Li2ScTiO4 (Imm2) by r2SCAN+U → principal component of the electric field gradient at the scandium site -2.62 ×10²¹ V/m², η<sub>Q</sub>(Sc) 0.94, absolute value of the nuclear quadrupole coupling constant of scandium 13.9 MHz, maximum scandium nuclear quadrupole resonance (NQR) frequency 2.70 MHz, principal component of the electric field gradient at the titanium site 6.42 ×10²¹ V/m², η<sub>Q</sub>(Ti) 0.30
Ba<sub>2</sub>Au<sub>7</sub>As (P-4m2) by r2SCAN meta-GGA → principal component of the electric field gradient at the barium site -1.24 ×10²¹ V/m², η<sub>Q</sub>(Ba) 0.78, absolute value of the nuclear quadrupole coupling constant of barium 7.10 MHz, maximum barium nuclear quadrupole resonance (NQR) frequency 3.90 MHz, principal component of the electric field gradient at the arsenic site -11.0 ×10²¹ V/m², η<sub>Q</sub>(As) 0.00
Ca2MgPt3Al4 (P-4m2) by r2SCAN meta-GGA → principal component of the electric field gradient at the calcium site 1.97 ×10²¹ V/m², η<sub>Q</sub>(Ca) 0.23, absolute value of the nuclear quadrupole coupling constant of calcium 1.94 MHz, maximum calcium nuclear quadrupole resonance (NQR) frequency 0.414 MHz, principal component of the electric field gradient at the magnesium site 0.30 ×10²¹ V/m², η<sub>Q</sub>(Mg) 0.00
Rb<sub>2</sub>KBi<sub>2</sub> (C2/c) by r2SCAN+rVV10 → principal component of the electric field gradient at the rubidium site 2.17 ×10²¹ V/m², η<sub>Q</sub>(Rb) 0.14, absolute value of the nuclear quadrupole coupling constant of rubidium 7.02 MHz, maximum rubidium nuclear quadrupole resonance (NQR) frequency 3.52 MHz, principal component of the electric field gradient at the potassium site -1.03 ×10²¹ V/m², η<sub>Q</sub>(K) 0.18
Sr<sub>2</sub>SnMoO<sub>6</sub> (P2<sub>1</sub>/c) by r2SCAN meta-GGA → principal component of the electric field gradient at the molybdenum site -9.74 ×10²¹ V/m², η<sub>Q</sub>(Mo) 0.12, absolute value of the nuclear quadrupole coupling constant of molybdenum 5.18 MHz, maximum molybdenum nuclear quadrupole resonance (NQR) frequency 1.55 MHz
CrTa<sub>2</sub>O<sub>6</sub> (P2<sub>1</sub>/c) by r2SCAN+U → principal component of the electric field gradient at the chromium site 6.48 ×10²¹ V/m², η<sub>Q</sub>(Cr) 0.69, absolute value of the nuclear quadrupole coupling constant of chromium 23.5 MHz, maximum chromium nuclear quadrupole resonance (NQR) frequency 12.7 MHz, principal component of the electric field gradient at the tantalum site 11.5 ×10²¹ V/m², η<sub>Q</sub>(Ta) 0.29
Tl<sub>2</sub>Cu<sub>2</sub>MnBr<sub>6</sub> (C2/m) by r2SCAN+U+rVV10 → principal component of the electric field gradient at the manganese site 2.17 ×10²¹ V/m², η<sub>Q</sub>(Mn) 0.22, absolute value of the nuclear quadrupole coupling constant of manganese 17.3 MHz, maximum manganese nuclear quadrupole resonance (NQR) frequency 5.16 MHz
MgCN<sub>2</sub> (I-42d) by r2SCAN meta-GGA → principal component of the electric field gradient at the nitrogen site 1.89 ×10²¹ V/m², η<sub>Q</sub>(N) 0.43, absolute value of the nuclear quadrupole coupling constant of nitrogen 0.933 MHz, maximum nitrogen nuclear quadrupole resonance (NQR) frequency 0.801 MHz
NbCuZn<sub>11</sub> (C2/m) by r2SCAN meta-GGA → principal component of the electric field gradient at the niobium site -3.90 ×10²¹ V/m², η<sub>Q</sub>(Nb) 0.55, absolute value of the nuclear quadrupole coupling constant of niobium 30.1 MHz, maximum niobium nuclear quadrupole resonance (NQR) frequency 4.90 MHz, principal component of the electric field gradient at the copper site -1.40 ×10²¹ V/m², η<sub>Q</sub>(Cu) 0.70
SrSiN2 (I-42d) by r2SCAN meta-GGA → principal component of the electric field gradient at the nitrogen site 2.42 ×10²¹ V/m², η<sub>Q</sub>(N) 0.81, absolute value of the nuclear quadrupole coupling constant of nitrogen 1.20 MHz, maximum nitrogen nuclear quadrupole resonance (NQR) frequency 1.14 MHz
CaIr<sub>2</sub>In<sub>3</sub> (Cmcm) by r2SCAN meta-GGA → principal component of the electric field gradient at the calcium site -4.90 ×10²¹ V/m², η<sub>Q</sub>(Ca) 0.54, absolute value of the nuclear quadrupole coupling constant of calcium 4.83 MHz, maximum calcium nuclear quadrupole resonance (NQR) frequency 1.00 MHz
Co<sub>3</sub>ZnIn<sub>2</sub> (P4/mmm) by r2SCAN meta-GGA → principal component of the electric field gradient at the zinc site 1.13 ×10²¹ V/m², η<sub>Q</sub>(Zn) 0.75, absolute value of the nuclear quadrupole coupling constant of zinc 3.34 MHz, maximum zinc nuclear quadrupole resonance (NQR) frequency 0.922 MHz, principal component of the electric field gradient at the indium site 0.79 ×10²¹ V/m², η<sub>Q</sub>(In) 0.38